crystal, space group, case, theory, remark, result
MoCu₆Al, P4/mmm, -, r2SCAN, -, density of electronic states g(E) within roughly 0.2 eV on either side of the Fermi level 0.352 states/eV per atom
BaSr₂MgO, P4/mmm, -, PBEsol, -, density of electronic states g(E) within roughly 0.2 eV on either side of the Fermi level 0.612 states/eV per atom
Pt₂CoAl₃, P4/mmm, +1.5% uniaxial strain along [110], PBEsol, -, density of electronic states g(E) within roughly 0.2 eV on either side of the Fermi level 0.593 states/eV per atom; strain energy 1.895 meV atom⁻¹; uniaxial stress σ (positive in tension) 2.214 GPa
CaLaPdZn₂, Imm2, "+2.4% biaxial strain in the (100) plane, other dimensions held", MGGAC, -, density of electronic states g(E) within roughly 0.2 eV on either side of the Fermi level 0.708 states/eV per atom
Zn₂Sc₆O, Fm3̄m, -, WC, -, density of electronic states g(E) within roughly 0.2 eV on either side of the Fermi level 0.831 states/eV per atom
Nb₄B₂SnTe, P6̄m2, +2.4% uniaxial strain along [11-20], r2SCAN+SOC, -, density of electronic states g(E) within roughly 0.2 eV on either side of the Fermi level 0.380 states/eV per atom; strain energy 5.306 meV atom⁻¹; uniaxial stress σ (positive in tension) 4.247 GPa
Zr₃TiP₂S₄, Pm, -, rVV10, -, density of electronic states g(E) within roughly 0.2 eV on either side of the Fermi level 0.470 states/eV per atom; isotropic shear modulus μ (Hill approximation) 29.68 GPa; isotropic Young's modulus in the Voigt–Reuss–Hill (VRH) scheme 75.00 GPa; ν (Hill average) 0.263
Mn₄PtNi, Cmmm, -, LDA, "doubtful: the run may have ended in a false, metastable or unconverged electronic or spin state", density of electronic states g(E) within roughly 0.2 eV on either side of the Fermi level 1.632 states/eV per atom; near-EF spin polarization 1.00 %; maximum spin magnetic moment on a single atom 0.330 Bohr magnetons
LaRu₂SiAs, I4mm, "+1% biaxial strain in the (001) plane, other dimensions held", r2SCAN, -, density of electronic states g(E) within roughly 0.2 eV on either side of the Fermi level 0.418 states/eV per atom; strain energy 4.222 meV atom⁻¹; mean in-plane stress (negative in compression) 3.650 GPa
Ti₂Ta₂C₃, C2/m, on the lattice of Cr2Ta2C3, HSE06, -, density of electronic states g(E) within roughly 0.2 eV on either side of the Fermi level 0.159 states/eV per atom
CoAuCu, P3m1, -, HSE06, -, density of electronic states g(E) within roughly 0.2 eV on either side of the Fermi level 0.274 states/eV per atom; near-EF spin polarization -17.35 %; maximum spin magnetic moment on a single atom 1.993 Bohr magnetons
Zr₂NbMoN₄, Pmm2, -, AM05, -, density of electronic states g(E) within roughly 0.2 eV on either side of the Fermi level 0.440 states/eV per atom
Hf₃ZrO₂S₂, P3m1, -, LAK, -, density of electronic states g(E) within roughly 0.2 eV on either side of the Fermi level 0.311 states/eV per atom
Ta₂Se, P4/nmm, +3% biaxial strain in the (001) plane, r2SCAN, -, density of electronic states g(E) within roughly 0.2 eV on either side of the Fermi level 0.503 states/eV per atom
elemental rhodium, P6₃/mmc, +2% biaxial strain in the (0001) plane, HSE03, -, density of electronic states g(E) within roughly 0.2 eV on either side of the Fermi level 1.258 states/eV per atom; average vF 4.136 10⁵ m/s
hexagonal titanium diboride, -, +1.2% biaxial strain in the (10-10) plane, PBEsol, -, density of electronic states g(E) within roughly 0.2 eV on either side of the Fermi level 0.134 states/eV per atom; strain energy 4.859 meV atom⁻¹; mean in-plane stress (negative in compression) 7.555 GPa
gallium monophosphide, I4/m, at 1 GPa, HSE06, -, density of electronic states g(E) within roughly 0.2 eV on either side of the Fermi level 0.305 states/eV per atom
Hf₂PdAg, P4/mmm, on the lattice of Lu2PdAg, r2SCAN, -, density of electronic states g(E) within roughly 0.2 eV on either side of the Fermi level 1.124 states/eV per atom
In₂GeBi₂, C2/m, on the lattice of In2SnBi2, HSE06, doubtful, density of electronic states g(E) within roughly 0.2 eV on either side of the Fermi level 0.345 states/eV per atom
Ni₃Al₂Sn, P3̄m1, -, HSE06, -, density of electronic states g(E) within roughly 0.2 eV on either side of the Fermi level 0.221 states/eV per atom; isotropic shear modulus μ (Hill approximation) 57.40 GPa; isotropic Young's modulus in the Voigt–Reuss–Hill (VRH) scheme 153.9 GPa; elastic modulus C11 260.3 GPa; elastic modulus C12 113.5 GPa; elastic modulus C13 113.7 GPa
SrAg₄P₂, R3̄m, -, LDA, -, density of electronic states g(E) within roughly 0.2 eV on either side of the Fermi level 0.119 states/eV per atom
VCuNi, P-6m2, -, r2SCAN+rVV10, -, density of electronic states g(E) within roughly 0.2 eV on either side of the Fermi level 0.806 states/eV per atom; average vF 3.161 10⁵ m/s
Mo2IrRh, P4/mmm, +2.4% biaxial strain in the (001) plane, PBEsol+SOC, -, density of electronic states g(E) within roughly 0.2 eV on either side of the Fermi level 0.547 states/eV per atom; average vF 6.434 10⁵ m/s
LaZnAl, Imm2, +2% biaxial strain in the (001) plane, WC, -, density of electronic states g(E) within roughly 0.2 eV on either side of the Fermi level 0.486 states/eV per atom